First-principles data

amorphous SiO2 with 4.1 OH per nm², reaction [C2H3O2]* + HfCl4 → Cl* + [C2H3O2]HfCl3 at a full inhibitor layer of acetic acid (bound by AcOH + OH* → C2H3O2* + H2O; 3.4 per nm²), 1.45 nm² cell by r²SCAN+rVV10 (remark: not checked against measurements; one patch of a glass that a learned potential made; the separated products may be too high; the slab has a lower form) => reaction energy to the fully separated products, referenced to the separated reactants 0.09 eV
intermediate complex in the ligand exchange Rh(CH2CHCH2)3 + AlH3 → RhH(CH2CHCH2)2 + AlH2(CH2CHCH2) in the gas phase, in the singlet state, with the new bonds and those yet to be cleaved by ωB97X-D3(BJ) => distance between the Al and C atoms that become bonded in the reaction 2.02 angstrom, Mayer bond order for the aluminum–carbon bond established in the course of the reaction 0.93
gaseous SiH2(OH), name: dihydrido(hydroxo)silicon by ωB97M-V//ωB97X-D3(BJ) (remark: not checked against measurements) => ionization energy without geometry relaxation 8.19 eV, adiabatic ionisation potential (AIP) 7.17 eV, electron affinity at the fixed neutral geometry 0.57 eV, adiabatic electron affinity 1.24 eV, E(neutral) − E(anion) at the anion's equilibrium geometry 1.92 eV
aqueous cleavage of the Si-Si bond of Si(BH3⁻)(SiH3)(OH)-SiH3 (a cluster model of silicon with boron) by HF, adduct-free direct pathway, 1 M etchant, 3 added explicit waters by r²SCAN-D4/SMD//B3LYP-D4 (remark: this method missed its lab check) => Gibbs free energy of association of the separated reactants into the reactant complex at 25 °C 14.7 kJ mol⁻¹, Gibbs energy of the first transition state relative to the separated reactants (Si-F forms, Si-Si breaks and 2 H transfers, 25 °C) 99.4 kJ/mol, Gibbs energy with respect to the infinitely separated reactants of the intermediate with the bond cleaved and a new group attached to the centre at 25 °C 62.7 kJ mol⁻¹, ΔG of the product complex vs. separated reactants (25 °C) -82.8 kJ mol⁻¹
a single Ru adatom on Cu(100) with a quarter monolayer of N by RPBE (remark: not checked against measurements; the added element's arrangement is assumed) => lowest hopping diffusion barrier 0.841 eV
gaseous ZrMeCl2⁻, singlet, anion of: dichloro(methyl)zirconium by r²SCAN-D4//ωB97X-D3(BJ) (remark: a ground state's spin is unsure) => singlet–triplet electronic energy gap (ET − ES) 0.03 eV
monoclinic HfO2 in P21/c, B on Hf's site, in its lowest form at each charge by r²SCAN (remark: not checked against measurements) => relaxation volume in charge state 0 2.3 Å³
Ta solute at the Σ5 (310)[001] STGB in bcc Mo, 1.27 at/nm² of solute by RPBE (remark: the same calculation in r2SCAN missed its lab check; the solute's site lies off the boundary plane) => impurity segregation energy at its preferred segregation site, relative to its preferred site in bulk molybdenum (negative if bound) 0.01 eV
bare W(110), MoCl5 adsorbed on a full inhibitor layer of 1,2-ethanedithiol (bound by ethanedithiol → C2H4* + 2 S* + H2; 2.0 per nm²), less one molecule per cell,, 1.48 nm² cell, gas at 10 Pa by transition-state theory on optB88-vdW//r²SCAN+rVV10 (remark: not checked against measurements; the inhibitors move aside, over an unknown barrier; with estimated vibrations) => lg θeq for molecular adsorption at 400 °C, with no reactions considered 0.0
(La, W) co-doped monoclinic ZrO2 (P21/c) with 6.25% La and 3.12% W on the cation sites, relaxed lattice parameters and positions (zero stress), one Zr29La2WO64 SQS, no configurational averaging by r²SCAN+rVV10 => density 6.020 g/cm^3, effective polar phonon frequency ω_eff 331 1/cm
low-density amorphous InGaZnO4 (5.53 g/cm³), O atom (bonded to 1 In, 1 Ga and 1 Zn; 1.96 Å from the defect) at an O vacancy holding two H (charge +2; as one H on metal and a hydroxyl; the missing O was bonded to 2 In, 1 Ga and 1 Zn; nearest metals Ga at 1.7 Å, Zn at 2.0 Å, In at 2.6 Å, In at 2.9 Å and Ga at 3.1 Å) by r²SCAN (remark: not checked against measurements; a learned potential made the glass; without the cell's charged background, about 0.2 eV higher per unit of positive charge; with the core hole its sign may differ) => initial-state ΔBE(O 1s) vs. the O mean in the defect-free film 0.21 eV, initial-state oxygen 1s core-electron binding energy minus that of the same atom without the defect 0.36 eV
tetragonal Al3Zr in I4/mmm, Si substituting for Al, Wyckoff position 4e (Al), D0_23 phase by r²SCAN (remark: not checked against measurements) => formation energy relative to the most stable Si site in the extreme Al-rich limit, where a native defect has zero formation energy 0.00 eV, formation energy relative to the most stable Si site in the extreme Zr-rich limit, where a native defect has zero formation energy 0.00 eV, ΔEf relative to the most stable Si site (midpoint chemical potentials) 0.00 eV
β-Si3N4, Al substituting for Si paired with a vacant N site, charge +1, spin 1/2, on the N site with 3 Si at a mean 1.73 Å, about Cs symmetry, nucleus: Si with 3 N at 1.69 Å, with the most spin, mean of 2 alike by r²SCAN on HSE06 geometries (remark: this charge is never the stable one) => site spin magnetisation (Voronoi-cell integration) 0.264 electrons
2H-WSe2, interstitial H, 2H polytype, at the measured lattice, charge +1, D3h symmetry, local vibrational mode: the highest of 2, 2-fold degenerate by GGA-PBEsol => harmonic frequency 1355 1/cm
B- and P-doped silica glass with B:P:Si = 3:2:14 (simulated as Si28B6P4O75), one HF molecule, TS structure at the bottleneck window of one cell, a ring made up of 9 Si, 2 B, 2 P and 13 O, centered 2.33 Å from the nearest atom of the guest-free glass, shortest contact r(H···O) = 1.65 Å by r²SCAN+rVV10 (remark: the glass is a bond-switching model; for the intact gas, which may also react with the glass) => net charge of the molecule from Bader analysis -0.04 e, bond distance within the molecule 0.960 angstrom, maximum displacement magnitude among the glass matrix atoms 0.26 angstrom, glass deformation energy E_def 0.21 eV
TiN (100) surface, bare before adsorption, with 16.8 × 10¹⁴ Cl atoms/cm² adsorbed, reaction Cl(g) → Cl(surface), 0.71 nm² surface cell by r²SCAN+rVV10 (remark: not checked against measurements; a rebuilt layer, which a real surface needn't reach; the slab may be too thin) => mean energy of reaction for building up this coverage from zero -3.08 eV
amorphous In-Ga-Zn oxide (In:Ga:Zn = 2:2:1), O atom (bonded to 3 In and 1 Zn at 1.95 to 2.24 Å), defect-free, quenched sample 3 by HSE06 on r²SCAN geometries (remark: such values missed their lab check; a learned potential made the glass) => ¹⁷O quadrupolar coupling constant C_Q -1.98 MHz
amorphous In-Ga-Zn-O (In:Ga:Zn = 1:1:2), O atom (bonded to 1 In and 2 Zn; 3.55 Å from the defect) at interstitial H (charge -1; as a hydroxyl; nearest metals In at 2.5 Å, In at 2.6 Å, Zn at 2.6 Å, Zn at 2.8 Å and In at 2.9 Å) by r²SCAN (remark: such values missed their lab check; a learned potential made the glass; metals trap two of the electrons, and in HSE06 such forms are almost never as stable as charge +1) => ¹⁷O quadrupolar coupling constant C_Q -1.98 MHz, electric-field-gradient (EFG) asymmetry η 0.10
decomposition of surface-bound SiI2N(CH3)2 to surface-bound N(CH3)2 and SiI2 on silicon-terminated C54-TiSi2(111) by harmonic transition-state theory on r²SCAN+rVV10//rev-vdW-DF2 (remark: the same calculation in rev-vdW-DF2 missed its lab check on barriers) => log10 of the forward rate coefficient in s⁻¹ at 200 °C 7.1, log10 of the forward rate coefficient in s⁻¹ at 300 °C 8.3, log10 of the forward rate coefficient in s⁻¹ at 400 °C 9.1, lg(k_rev/s⁻¹) at 300 °C, site-normalised, unit coverages 9.6
wurtzite GaN doped with 33.3% Sc on the cation sites, with the dopants aligned in continuous columns along the c axis, stress-free conditions, Ga32Sc16N48 computational cell, concerted polarization reversal of the whole cell via the layered hexagonal geometry by r²SCAN+rVV10 => ½ΔP on switching, c-axis component 116.4 μC/cm², mean anion displacement relative to the cations 1.182 angstrom, path-averaged effective charge of an anion -3.01 e
O3 on fluorinated TiO2(101) (anatase) carrying 5.2 terminal F and 5.2 bridging F per square nanometre, undissociated, 0.86 molecules/nm² by r²SCAN+rVV10 => shortest nonbonded O···Ti distance between adsorbate O and surface Ti 3.79 angstrom, largest-magnitude change in O-O bond length on adsorption (signed) 0.003 angstrom
neutral Rb atom interacting with a neutral Tc atom in vacuum, lowest-energy state found, zero impact parameter, as a function of c.m. collision energy by scalar-relativistic CCSD(T) (remark: not checked against measurements; less sure, as one determinant describes the pair poorly) => distance of closest approach r0 at E = 1 eV 2.325 angstrom
gas-phase dissociative ionization e⁻ + Sn(O)Me → SnO + CH3⁺ + 2 e⁻ by ωB97M-V//ωB97X-D3(BJ) (remark: not checked against measurements) => thermochemical threshold at 0 K 10.37 eV
the reaction CH3CH(CH3)OH* → CH3CH(CH2)OH* + H* on Ir(111) precovered with 11.6 F per nm², 1.03 nm² cell by r²SCAN+rVV10//rev-vdW-DF2 (remark: the same calculation in rev-vdW-DF2 missed its lab check on clean surfaces' barriers; any barrier to entering the layer is left out) => transition-state energy relative to the gas-phase reactant -2.26 eV